Simulation summary

Task: estimate the DFT-PBEsol result for a sheet of In2SeS (remark: doubtful).
Answer: electron affinity 4.42 eV

Task: estimate the DFT-PBEsol result for a free-standing 2D crystal of MoWSe₄ (lattice fixed to that of WMoS₄).
Answer: electron affinity 3.75 eV

Q: What does DFT-PBEsol give for a sheet of BiGe2SbS5 (remark: doubtful)?
A: The electron affinity is 5.00 eV.

Q: What does DFT-PBE give for a free-standing 2D crystal of Ga₂SeS (+3% in-plane biaxial strain) (remark: doubtful)?
A: The electron affinity is 4.35 eV.

Q: What does DFT (LDA) give for a free-standing 2D crystal of BiSb₃Se₃Te₃ (uniaxial strain of +2% in the sheet plane, transverse to the shortest primitive vector) (remark: doubtful)?
A: The electron affinity is 5.11 eV.

Task: estimate the DFT-HSE06 result for a free-standing 2D crystal of HgGeSe₂ (remark: doubtful: the step to a band edge, which was taken from another method's bands, may not hold here).
Answer: electron affinity 5.34 eV

Q: What does DFT (LDA) give for a free-standing 2D crystal of PtSnS₄ (+1% in-plane biaxial strain)?
A: The electron affinity is 5.19 eV.

Q: What does DFT-PBE give for a free-standing 2D crystal of CdCl₂?
A: The electron affinity is 4.16 eV.

Q: What does DFT-HSE06 give for a free-standing 2D crystal of ZrSe₂?
A: The electron affinity is 4.94 eV.

Task: estimate the DFT (LDA) result for a free-standing 2D crystal of CuCl.
Answer: electron affinity 4.08 eV

Q: What does PBE0@PBE give for a free-standing 2D crystal of MoO₃?
A: The electron affinity is 6.05 eV.

Task: estimate the DFT-PBEsol result for a sheet of Zn2PBr (+1.5% uniaxial strain along a shortest lattice vector) (remark: doubtful).
Answer: electron affinity 4.06 eV

Task: estimate the DFT (LDA) result for a free-standing 2D crystal of Sn₂ZrS₆ (lattice fixed to that of ZrSn₂Se₆).
Answer: electron affinity 6.03 eV

Task: estimate the DFT-PBE result for a free-standing 2D crystal of GaAlIn₄Se₆ (remark: doubtful).
Answer: electron affinity 4.14 eV

Task: estimate the DFT-HSE06 result for a free-standing 2D crystal of Cd₂SSe (remark: doubtful).
Answer: electron affinity 4.35 eV

Task: estimate the DFT (LDA) result for a free-standing 2D crystal of InTe.
Answer: electron affinity 3.98 eV

Task: estimate the DFT-r2SCAN result for a free-standing 2D crystal of WS₂.
Answer: electron affinity 3.99 eV

Q: What does DFT-r2SCAN give for a sheet of WSeTe (remark: doubtful)?
A: The electron affinity is 3.27 eV.

Task: estimate the HSE06@PBE result for a sheet of Bi5SbSeTe8 (-2% biaxial strain in its plane).
Answer: electron affinity 4.05 eV

Q: What does rSCAN give for a free-standing 2D crystal of CdSe (remark: doubtful)?
A: The electron affinity is 4.19 eV.

Q: What does DFT-HSE06 give for a free-standing 2D crystal of ScSbSeTe₂ (remark: doubtful)?
A: The electron affinity is 4.94 eV.

Q: What does DFT-PBEsol give for a sheet of GaS?
A: The electron affinity is 3.65 eV.

Task: estimate the PW91 result for a sheet of CoBrCl (+0.5% biaxial strain in its plane).
Answer: electron affinity 5.99 eV

Task: estimate the DFT-PBE result for a free-standing 2D crystal of Bi₃SbS₆ (remark: doubtful).
Answer: electron affinity 5.27 eV